DFT results

Cs$_{2}$AlVTe$_{4}$ (C2) / PET-OMat-S (machine-learned potential) / volume: 43.3 Å³ per atom